{"compound": "V_Ga near the interface of SiO2 with the (1-100) face of GaN", "system": "interface 2, 3.4 Å into GaN, 4×N coordination", "method": "TASK", "remark": "one site in one model; shallow levels aren't counted; the defect moves or rebonds away from this site", "energetically favoured charge state with EF at the top of the GaN valence band [e]": 3, "most stable defect charge when the Fermi energy is at the bottom of the GaN conduction band [e]": -3}